WTa5 (space group #123) by hybrid DFT (HSE06) => heat of formation -0.04 eV/atom
Zn2Cu6N (space group #225) by DFT (r2SCAN) => heat of formation 0.14 eV/atom
Zn3SeTe2 (space group #25) by vdW-DF3-opt2 (remark: doubtful: it includes the strain energy of another functional's geometry) => heat of formation -0.47 eV/atom
Ni8Pt2FeMn (space group #12) by DFT-LDA (remark: doubtful: it includes the strain energy of another functional's geometry) => heat of formation -0.03 eV/atom